Computed values

Calculations on H interstitial in 1:3:6 (In:Ga:Zn) amorphous In-Ga-Zn oxide (averaged over samples) with HSE06 (relaxed in HSE06) (remark: a learned potential made the glass; the activation energy is too high, to judge by measurements) yield a long-range migration barrier from the deepest site (charge +1) of 1.24 eV.
With HSE06, we obtain for V_O in a-In-Zn-O (In:Zn = 1:3) (S1 (153-atom structural model)) (remark: a learned potential made the glass; not checked against measurements) a long-range migration barrier from the deepest site (charge +2) of 1.00 eV.